tetragonal Cd$_{2}$La$_{2}$NSb$_{2}$ (space group I4/mmm, #139) was studied in mBEEF, where its density of states within about 0.2 eV of the Fermi energy equals 0.354 states/eV per atom.
tetragonal Cu-Al compound Cu$_{2}$Al$_{3}$ (space group I4/mmm, #139) was studied in AM05+SOC, where its density of states within about 0.2 eV of the Fermi energy equals 0.338 states/eV per atom.
orthorhombic W-Pd-Pt compound WPdPt (space group Cmcm, #63) (biaxially strained by +3.6% in the (100) plane) was studied in LDA, where its density of states within about 0.2 eV of the Fermi energy equals 0.628 states/eV per atom, its E$_{strained}$ − E$_{unstrained}$ equals 67.38 meV atom⁻¹ and its ⟨σ$_{∥}$⟩ (tension positive) equals 19.55 GPa.
trigonal lanthanum aluminum germanide LaAlGe$_{2}$ (space group P$\bar{3}$m1, #164) was studied in PBEsol, where its density of states within about 0.2 eV of the Fermi energy equals 0.377 states/eV per atom, its VRH shear modulus G equals 27.94 GPa, its VRH-averaged elastic modulus E equals 74.31 GPa, its second-order elastic constant C$_{11}$ equals 102.8 GPa, its second-order elastic constant C$_{12}$ equals 66.64 GPa and its second-order elastic constant C$_{13}$ equals 49.83 GPa.
tetragonal Hf-Rh-Au compound Hf$_{2}$RhAu$_{3}$ (space group P4mm, #99) was studied in PBEsol, where its density of states within about 0.2 eV of the Fermi energy equals 0.450 states/eV per atom, its VRH shear modulus G equals 38.85 GPa, its VRH-averaged elastic modulus E equals 108.9 GPa, its second-order elastic constant C$_{11}$ equals 202.7 GPa, its second-order elastic constant C$_{12}$ equals 200.2 GPa and its second-order elastic constant C$_{13}$ equals 137.6 GPa.
delta′-NNb (space group P6$_{3}$/mmc, #194) (ε = +1.6% along [0001], all other strain components zero) was studied in LDA (VWN), where its density of states within about 0.2 eV of the Fermi energy equals 0.214 states/eV per atom and its average v$_{F}$ equals 4.099 10⁵ m/s.
Ta7Ir (space group I4/mmm) was studied in r2SCAN+rVV10, where its density of states within about 0.2 eV of the Fermi energy equals 0.666 states/eV per atom.
Within r2SCAN, hexagonal C$_{2}$Lu$_{4}$SSe (space group P$\bar{6}$m2, #187) (remark: doubtful: the average over energy may be far from the value at the Fermi level itself, and can even change the other way) is found to have a density of states within about 0.2 eV of the Fermi energy of 0.025 states/eV per atom.
tetragonal Ru-Ir-Ga compound RuIrGa$_{2}$ (space group P4/mmm, #123) was studied in LDA, where its density of states within about 0.2 eV of the Fermi energy equals 0.458 states/eV per atom and its average v$_{F}$ equals 5.208 10⁵ m/s.
Within PBEsol, orthorhombic Ta-W-Mo compound TaW$_{3}$Mo$_{4}$ (space group Pmm2, #25) is found to have a density of states within about 0.2 eV of the Fermi energy of 0.495 states/eV per atom, a VRH shear modulus G of 113.1 GPa, a VRH-averaged elastic modulus E of 299.4 GPa, a ν$_{H}$ of 0.323, a v$_{L}$ (polycrystal) of 5.468 km/s and a polycrystalline transverse sound velocity of 2.794 km/s.
tetragonal lanthanum rhodium germanide LaRhGe$_{3}$ (space group I4mm, #107) was studied in rev-vdW-DF2, where its density of states within about 0.2 eV of the Fermi energy equals 0.315 states/eV per atom.
tetragonal strontium scandium arsenide SrScAs (space group P4/nmm, #129) was studied in vdW-DF3-opt2, where its density of states within about 0.2 eV of the Fermi energy equals 0.831 states/eV per atom.